crystal, functional, VBM of ZnAs relative to SrN₂O₆ [eV], CBM of ZnAs relative to SrN₂O₆ [eV]
CdSb-type ZnAs(010)/cubic SrN₂O₆(110) interface, r2SCAN+rVV10 with HSE06 band edges, 4.79, -0.08